Simulation summary

When the reaction Pb(TMEDA)* + 2 F* → Pb vacancy + PbF2(TMEDA)(g) (TMEDA = tetramethylethylenediamine) at a top Pb atom (originally bonded to 7 F) on β-PbF$_{2}$(111) surface (1.35 nm² cell) is calculated with HSE06-D3(BJ)//r²SCAN+rVV10 (remark: not checked against measurements; the vacancy's form may be peculiar to r2SCAN+rVV10), the desorption energy of the etch product is 2.99 eV.
When one H atom on free-standing graphene with a Stone-Wales defect is calculated with rev-vdW-DF2 on r²SCAN+rVV10 geometries (remark: barely checked against measurements), the binding energy (at its deepest site, against the free atom, positive if bound) is 1.97 eV, the energy relative to ½ H2 (at its deepest site) is 0.45 eV and the energy relative to an adatom on the pristine sheet (at its deepest site) is -1.03 eV.
When the removal of one surface atom as CuF2(g) on initially bare Cu(100), after adsorbing 7.9 F per nm² (1.01 nm² cell) is calculated with rev-vdW-DF2//r²SCAN+rVV10 (remark: not checked against measurements; an upper bound), the removal energy (at the easiest site found, with any ligands taken from the surface) is 3.34 eV.
When an As vacancy near the interface of Al$_{2}$O$_{3}$ on an As-terminated In$_{0.5}$Ga$_{0.5}$As(001) surface (9.7 Å into the In0.5Ga0.5As from interface 1, the upper As-terminated (001) face of In0.5Ga0.5As against Al2O3, at a site bonded to 2 Ga + 2 In) is calculated with HSE06 (remark: one site in one model), the net spin moment (charge state -1) is 0.00 μB and the shortest distance across the vacancy, Ga-In (charge state -1) is 2.85 Å.
We ran r²SCAN on r²SCAN+rVV10 geometries on the reaction In-O + H2S → In-SH + H-O of one molecule with one In-O bond in glassy InGaZnO$_{4}$ (at one 2.23 Å bond picked for a low transition state, with the attacked In bonded to 6 O, and the leaving O to 1 Ga, 2 Zn and 1 In at angles of 95°, 123° and 126° to the bond) (remark: the same calculation in r2SCAN+rVV10 missed its lab check on reaction energies; a learned potential made the glass; other bonds change too; the search is unsure in glasses with a metal; the molecule falls apart with no barrier) and found that its reaction energy (from the free gas and the empty glass, negative if favourable) is 0.35 eV.
When interstitial H in amorphous In-Sn-O with an In/Sn atomic ratio of 5/1 (155-atom sample no. 3) is calculated with r2SCAN (remark: a learned potential made the glass; not checked against measurements), the mean energy over all O sites, relative to the most stable form found (charge +1) is 0.99 eV and the standard deviation of the energy over all O sites (charge +1) is 0.42 eV.
When a silicon dangling bond with two O back-bonds and one Si back-bond near the SiO$_{2}$/Si(110) interface (1.4 Å into the amorphous SiO2 from interface 1, total charge 0, reaction: Si• + NH3 → Si-NH2 + H) is calculated with r2SCAN (remark: one path at one site in one model; the bonds that change differ from those named; the released atom ends up bonded, not free; only one step of a longer route, starting from an intermediate; not checked against measurements), the reverse barrier is 0.56 eV.
When the bottom Pt(111) / wurtzite Al$_{0.67}$Sc$_{0.33}$N (0001) / top Pd(111) capacitor at short circuit (8 cation planes thick, ordered alloy with zigzag chains of the rarer cation, fcc Pt and fcc Pd strained to fit the film, abrupt single-domain model) is calculated with RPBE on r²SCAN+rVV10 geometries (remark: not checked against measurements), the difference between the polarities in the two interfaces' mean electron barrier (polarized up minus down) is -0.27 eV and the energy difference between the polarities (polarized up minus down) is 0.19 J/m².
When an Al/Cu-terminated η2-CuAl(001) slab (axes b < c < a) with adsorbed atomic H (1.23 nm² cell) is calculated with r²SCAN+rVV10//rev-vdW-DF2 (remark: not checked against measurements; lies above a mixture of thinner and denser layers in rev-vdW-DF2), the mean formation energy per adsorbate (10.6 per nm², against H2(g)) is -0.02 eV.
We ran harmonic transition-state theory on RPBE//rev-vdW-DF2 on CH$_{3}$NC(CH$_{3}$)NCH(ads) → CH$_{3}$NC(CH$_{3}$)N(ads) + CH(ads) on NiAl(100) with Al termination and found that its log10 of the forward rate constant in s⁻¹ (200 °C) is 6.0, its log10 of the forward rate constant in s⁻¹ (300 °C) is 7.2, its log10 of the forward rate constant in s⁻¹ (400 °C) is 8.0 and its log10 of the backward rate constant in s⁻¹ (300 °C, per site at unit coverages) is -4.8.
We ran DD-r²SCAN on a Ga-for-Si substitution adjacent to the H interstitial in 4H-silicon carbide (in its lowest form at each charge) (remark: not checked against measurements) and found that its relaxation volume (charge 0) is 7.4 Å³, its slope of the formation energy with tensile biaxial strain in the (001) plane (charge 0) is -188 meV/%, its slope of the formation energy with tensile strain under uniaxial stress along [100] (charge 0, minimum over orientations) is -110 meV/% and its slope of the formation energy with tensile strain under uniaxial stress along [100] (charge 0, maximum over orientations) is -49 meV/%.
When an F atom (bonded to 3 La of the surface) of reacted XeF2 (split into Xe (with no bond to the surface) and 2 × F (on La)) on hydroxyl-covered hexagonal La$_{2}$O$_{3}$(0001) bearing 10.0 OH groups per square nanometer (coverage 0.83 per nm²) is calculated with PBEsol ΔSCF on r²SCAN+rVV10 geometries (remark: not checked against measurements; one of several forms of this termination; the surface is metastable, as it has a lower form; other products may be lower; a little less sure, as it converged slowly), the core-level F 1s binding-energy shift (relative to F bonded to Xe in gaseous XeF2) is -4.01 eV.
When a Pt-for-Zn substitution in zinc oxide (ZnO) (in its lowest form at each charge) is calculated with HSE06 (remark: the spin is unsure; not checked against measurements), the transition level above valence band (+1/0) is 1.82 eV, the pressure coefficient of the transition level's height above the valence band (+1/0) is -2 meV/GPa and the pressure coefficient of the transition level's depth below the conduction band (+1/0) is 18 meV/GPa.
We ran ωB97M-V//r²SCAN+rVV10 on the reaction Sn* + 4 F* + 4 SiI4(g) → Sn vacancy + SnI4(g) + 4 SiFI3(g) at a top Sn atom (originally bonded to 5 O and 1 F) on rutile-structured SnO$_{2}$(110) after surface fluorination to 9.3 F/nm² (1.29 nm² cell) (remark: r2SCAN+rVV10 missed its lab check on which materials etch; sensitive to the slab's thickness) and found that its overall reaction energy per atom removed is 1.09 eV.
We ran RPBE on the Si→Ti substitution at the coincident-site-lattice interface of C54 TiSi$_{2}$(001) and TiN(111) with N termination (one antisite atom per 1.38 nm², matched at 7:19 surface cells, rotated by 4.2°, TiN strained by -3.1% and -3.6%, with a the shortest axis and c the longest) (remark: the same calculation in r2SCAN missed its lab check; an idealized interface, with no sites tried inside the TiN; the fracture surfaces are metastable; the host has moments that may be an artifact; the conductor would break within itself first) and found that its Rice-Wang change in the work of separation per antisite atom (negative if embrittling) (antisite atom on the TiN fracture surface) is -1.46 eV.
We ran RPBE on r²SCAN geometries on a Cd-for-Nb substitution in hexagonal niobium disilicide (NbSi$_{2}$) (P6$_{2}$22) (rich limits set by the pure elements or spontaneous vacancies, ignoring other compounds) (remark: not checked against measurements) and found that its solution energy (Nb-rich, Cd from bulk Cd) is 4.33 eV and its solution energy (Si-rich, Cd from bulk Cd) is 2.75 eV.